Calculated properties

With GGA-PBEsol, we obtain for Cu self-diffusion along the Σ7 (321)[-111] symmetric tilt grain boundary in fcc Cu (remark: the same calculation in r2SCAN missed its lab check) an E_m of the Cu vacancy along [-111] of 0.59 eV, an E_m of the Cu vacancy along [1-45] of 0.59 eV, a Cu self-interstitial migration energy along [-111] of 0.79 eV and a Cu self-interstitial migration energy along [1-45] of 0.88 eV.